When the reaction Hf-O + H2 → Hf-H + H-O of one molecule with one Hf-O bond in Hf$_2$Si$_2$O$_5$N$_2$ with an amorphous structure (for cleavage of one typical 2.11 Å bond between the attacked Hf center with 4 O and 2 N ligands and a leaving O shared by 1 Si and 2 Hf at 97 and 100 degrees to that bond) is calculated with PBE0-D3(BJ) on r2SCAN+rVV10 geometries (remark: barely checked against measurements; a learned potential made the glass; other bonds change too; probably about 0.2 eV too low, to judge by coupled cluster on molecules; the search is unsure in glasses with a metal), the energy of the activated complex relative to the free gas and the bare glass is 2.52 eV.

When the reaction B-O + HBr → B-Br + H-O of one molecule with one B-O bond in borophosphosilicate glass with three B and two P to 14 Si (modelled as Si28B6P4O75) (mean over 3 typical bonds) is calculated with r2SCAN+rVV10 (remark: barely checked against measurements; the glass is a bond-switching model; probably about 0.2 eV too low, to judge by coupled cluster on molecules; at some sites the attacked bond doesn't fully break; at some sites a higher saddle may lie on the way), the energy of the activated complex relative to the free gas and the bare glass is 1.40 eV and the transition-state energy above the molecule's lowest state beside the bond is 1.39 eV.

We ran r2SCAN+rVV10 on the reaction Si-O + HBr → Si-Br + H-O of one molecule with one Si-O bond in organosilicate glass (SiCOH) with one methyl group to three Si (modelled as Si30C10O55H30) (mean over 3 typical bonds) (remark: barely checked against measurements; the glass is a bond-switching model; probably about 0.2 eV too low, to judge by coupled cluster on molecules; at some sites the attacked bond doesn't fully break; at some sites a higher saddle may lie on the way) and found that its energy of the activated complex relative to the free gas and the bare glass is 1.52 eV and its transition-state energy above the molecule's lowest state beside the bond is 1.67 eV.

When the reaction Ge-Se + NH3 → Ge-NH2 + H-Se of one molecule with one Ge-Se bond in amorphous GeSe (at one 2.4 Å bond picked as typical, with the attacked Ge bonded to 4 Se, and the leaving Se to 2 Ge at an angle of 98° to the bond) is calculated with r2SCAN+rVV10 (remark: barely checked against measurements; a learned potential made the glass; probably about 0.2 eV too low, to judge by coupled cluster on molecules; a higher saddle may lie on the way), the energy of the activated complex relative to the free gas and the bare glass is 1.63 eV.

We ran HSE06-D3(BJ)//r2SCAN+rVV10 with a ωB97M-V cluster correction on the etch step (*O)SiF3 + HCl(g) → *OH + SiClF3(g) (HCl breaking the last Si-O back bond; once the site has reacted with 2 HF) on α-cristobalite SiO$_2$(101) surface with 4.9 NH$_2$ groups per nm² (in-plane cell area of 1.63 nm²) (remark: r2SCAN+rVV10 missed its lab check on barriers; a higher saddle may lie on the way; the surface is metastable, as it has a lower form) and found that its barrier height relative to the separated reactants is 1.04 eV and its reverse activation energy relative to the adsorbed products is 0.76 eV.

We ran r2SCAN+rVV10 on the reaction As-Se + NH3 → As-NH2 + H-Se of one molecule with one As-Se bond in As$_2$Se$_3$ with an amorphous structure (attack on the As of an AsSe3 unit at one 2.46 Å bond chosen for a low saddle point, leaving Se shared by 2 As with a bridging angle of 91°) (remark: barely checked against measurements; a learned potential made the glass; probably about 0.2 eV too low, to judge by coupled cluster on molecules) and found that its energy of the activated complex relative to the free gas and the bare glass is 0.69 eV and its transition-state energy above the molecule's lowest state beside the bond is 0.99 eV.

When the reaction Te-O + NH3 → Te-NH2 + H-O of one molecule with one Te-O bond in TeO$_2$ with an amorphous structure (one representative site, d(Te–O) = 1.99 Å, ∠Te–O–Te = 123°, attacked Te bound to 4 O, leaving O to 2 Te) is calculated with r2SCAN on r2SCAN+rVV10 geometries (remark: barely checked against measurements; a learned potential made the glass; probably about 0.2 eV too low, to judge by coupled cluster on molecules; the attacked bond doesn't fully break), the energy of the activated complex relative to the free gas and the bare glass is 1.94 eV.

When the reaction B-C + HBr → B-Br + H-C of one molecule with one B-C bond in amorphous SiBCN with 8 at.% H (Si$_{28}$B$_{24}$N$_{54}$C$_8$H$_{10}$ model) (at one 1.61 Å bond picked for a low transition state and for a low product, with the attacked B bonded to 2 N and 1 C, and the leaving C to 4 B at angles of 109°, 111° and 118° to the bond) is calculated with rev-vdW-DF2 on r2SCAN+rVV10 geometries (remark: barely checked against measurements; the glass is a bond-switching model; this glass's gap and easiest reactions may be those of defects; probably about 0.2 eV too low, to judge by coupled cluster on molecules), the energy of the activated complex relative to the free gas and the bare glass is 1.38 eV and the transition-state energy above the molecule's lowest state beside the bond is 2.15 eV.

We ran r2SCAN on r2SCAN+rVV10 geometries on the reaction Ge-S + H2 → Ge-H + H-S of one molecule with one Ge-S bond in amorphous GeS2 (at one 2.25 Å bond picked for a low transition state, with the attacked Ge bonded to 4 S, and the leaving S to 2 Ge at an angle of 104° to the bond) (remark: barely checked against measurements; a learned potential made the glass; other bonds change too; probably about 0.2 eV too low, to judge by coupled cluster on molecules; the highest of 2 saddles; includes a lasting rearrangement of the glass; a higher saddle may lie on the way) and found that its energy of the activated complex relative to the free gas and the bare glass is 0.75 eV.

When the etch step (*N)(*O)2Si(NH2) + HF(g) + NH3(g) → (*N)(*O)2SiF + NH3(g) + NH3(g) (HF replacing NH2, with NH3 as the proton's relay) on amorphous Si$_2$N$_2$O surface with 1.7 NH$_2$/nm², 3.4 OH/nm² and 3.4 NH/nm² (Si site with initial bond lengths Si-O 1.63, 1.64 Å and Si-N 1.71, 1.72 Å, breaking the 1.71 Å bond, 1.18 nm² cell) is calculated with RPBE//r2SCAN+rVV10 (remark: r2SCAN+rVV10 missed its lab check on barriers; a higher saddle may lie on the way; its edge-sharing tetrahedra may be unusually reactive; one patch of a glass that a learned potential made; one site of one small amorphous model; the saddle covers only a later part of the step; the saddle may be that of another motion; the surface is metastable, as it has a lower form), the barrier height relative to the separated reactants is -0.41 eV and the overall energy barrier (largest increase from any state to a subsequent one, including desorption) is 0.53 eV.

We ran HSE06-D3(BJ)//r2SCAN+rVV10 on the reaction Si-H* + Co(iPr-amd)2 → Si-Co(iPr-amd)* + HiPr-amd (ligand exchange on a hydrogen-ended surface; iPr-amd = N,N'-diisopropylacetamidinato) on H-terminated Si(100)-(2×1) with one H per dimer atom (surface supercell of 1.18 nm²) (remark: not checked against measurements; a structure isn't fully relaxed; crowded by its periodic images) and found that its transition state energy with respect to the isolated reactants is -0.29 eV.

When the reaction La-O + NH3 → La-NH2 + H-O of one molecule with one La-O bond in La$_2$Si$_2$O$_7$ with an amorphous structure (local geometry of one bond selected for a low transition state: length 2.36 Å, La–O–La angles involving it 109° and 110°, 7 O nearest neighbours at the attacked La, 3 La at the leaving O) is calculated with PBE0-D3(BJ) on r2SCAN+rVV10 geometries (remark: barely checked against measurements; a learned potential made the glass; other bonds change too; probably about 0.2 eV too low, to judge by coupled cluster on molecules; the search is unsure in glasses with a metal; the attacked bond doesn't fully break), the energy of the activated complex relative to the free gas and the bare glass is 0.24 eV and the transition-state energy above the molecule's lowest state beside the bond is 0.27 eV.

When the reaction Si-H + HBr → Si-Br + H2 of one molecule with one Si-H bond in hydrogenated amorphous SiC with 42 atomic percent hydrogen (simulated as Si$_{40}$C$_{44}$H$_{60}$) (at one Si–H bond of length 1.49 Å chosen for an energetically low product, with nearest neighbours 1 H and 3 C for the attacked atom and 1 Si for the leaving atom) is calculated with r2SCAN+rVV10 (remark: barely checked against measurements; the glass is a bond-switching model; probably about 0.2 eV too low, to judge by coupled cluster on molecules), the energy of the activated complex relative to the free gas and the bare glass is 0.70 eV and the transition-state energy above the molecule's lowest state beside the bond is 0.45 eV.

When the reaction Si-O + H2S → Si-SH + H-O of one molecule with one Si-O bond in hybrid organosilica glass (SiCOH) with CH$_2$ substituted for one in four bridging oxygens (simulation cell Si$_{32}$C$_{16}$O$_{48}$H$_{32}$) (one bond selected for low E$_{TS}$, r = 1.64 Å, θ(Si–O–Si) = 135°, nearest neighbors of attacked Si: 3 O and 1 C, of leaving O: 2 Si) is calculated with r2SCAN+rVV10 (remark: barely checked against measurements; the glass is a bond-switching model; probably about 0.2 eV too low, to judge by coupled cluster on molecules), the energy of the activated complex relative to the free gas and the bare glass is 1.43 eV and the transition-state energy above the molecule's lowest state beside the bond is 1.59 eV.

We ran PBE0-D3(BJ) on r2SCAN+rVV10 geometries on the reaction Si-O + H2S → Si-SH + H-O of one molecule with one Si-O bond in low-k organosilicate glass (SiCOH) with a 1:1 CH3:Si ratio (Si$_{22}$C$_{22}$O$_{33}$H$_{66}$ supercell) (mean value for 3 representative bonds) (remark: barely checked against measurements; the glass is a bond-switching model; probably about 0.2 eV too low, to judge by coupled cluster on molecules; at some sites a higher saddle may lie on the way) and found that its energy of the activated complex relative to the free gas and the bare glass is 1.71 eV and its transition-state energy above the molecule's lowest state beside the bond is 2.01 eV.

We ran r2SCAN on r2SCAN+rVV10 geometries on the reaction Zr-O + H2 → Zr-H + H-O of one molecule with one Zr-O bond in Zr$_2$Al$_2$O$_7$ with an amorphous structure (one typical reaction site, bond length 2.17 Å, first shell of the attacked Zr: 7 O, of the leaving O: 1 Al and 2 Zr at 97° and 107° to the bond) (remark: barely checked against measurements; a learned potential made the glass; other bonds change too; probably about 0.2 eV too low, to judge by coupled cluster on molecules; the search is unsure in glasses with a metal; the attacked bond doesn't fully break) and found that its energy of the activated complex relative to the free gas and the bare glass is 2.40 eV and its transition-state energy above the molecule's lowest state beside the bond is 1.74 eV.